Q: What does r2SCAN+D3(BJ) give for the (111) L12 VRh3 surface (film thickness 6.5 Å)?
A: The DOS near E_F (about ±0.2 eV) is 1.022 states/eV per atom.

Task: estimate the SOGGA result for the (110) WMnFeAl surface in F-43m (film thickness 6.2 Å).
Answer: DOS near E_F (about ±0.2 eV) 0.941 states/eV per atom, near-E_F spin polarization -15.54 % and max. atomic spin moment m_s 2.340 μB

Q: What does SG4 give for the (100) LaAgGa2Al surface in I-4m2 (film thickness 6.4 Å)?
A: The DOS near E_F (about ±0.2 eV) is 0.566 states/eV per atom.

Q: What does r2SCAN+SOC give for the (100) Zr2Rh2Ag surface in P4/mbm (film thickness 7.5 Å) (remark: doubtful)?
A: The DOS near E_F (about ±0.2 eV) is 0.845 states/eV per atom.

Task: estimate the PBEsol result for the (001) Ti2VSi6 surface in C222 (film thickness 19.4 Å).
Answer: DOS near E_F (about ±0.2 eV) 0.460 states/eV per atom

Task: estimate the HISS result for V4Cr5 in I4/mmm.
Answer: DOS near E_F (about ±0.2 eV) 0.597 states/eV per atom

Q: What does HSE06 give for the (001) HfAuIn surface in Cmcm (film thickness 8.4 Å)?
A: The DOS near E_F (about ±0.2 eV) is 0.311 states/eV per atom.

Task: estimate the r2SCAN+SOC result for HfCu4Zn4 in I4/mmm.
Answer: DOS near E_F (about ±0.2 eV) 0.289 states/eV per atom

Task: estimate the optB88-vdW result for the (010) ZrNb2C3 surface in Immm (film thickness 6.8 Å).
Answer: DOS near E_F (about ±0.2 eV) 0.267 states/eV per atom

Task: estimate the r2SCAN+SOC result for the (010) TiAs2-type HfSb2 surface (film thickness 18.7 Å).
Answer: DOS near E_F (about ±0.2 eV) 0.470 states/eV per atom

Q: What does AM05 give for the (0001) CaPd3Au2 surface in R-3m (film thickness 14.0 Å)?
A: The DOS near E_F (about ±0.2 eV) is 0.486 states/eV per atom.

Q: What does optB88-vdW give for the (100) surface of Sr8Ag in I4/mmm (6.8 Å film)?
A: The DOS near E_F (about ±0.2 eV) is 1.108 states/eV per atom.

Q: What does HSE06 give for the (110) surface of Y4AgIn in P4/mmm (5.0 Å film)?
A: The DOS near E_F (about ±0.2 eV) is 1.071 states/eV per atom.

Task: estimate the HSE06 result for the (100) surface of Ta3V2C5 in C2/m (13.3 Å film).
Answer: DOS near E_F (about ±0.2 eV) 0.234 states/eV per atom

Q: What does N12 give for the (11-20) V4C3 surface in R-3m (film thickness 5.8 Å)?
A: The DOS near E_F (about ±0.2 eV) is 0.777 states/eV per atom.

Q: What does MS1 give for a thin film exposing the (11-20) face of RuB (approximately 7 Å thick, with Os on the outermost Ru sites)?
A: The DOS near E_F (about ±0.2 eV) is 0.551 states/eV per atom.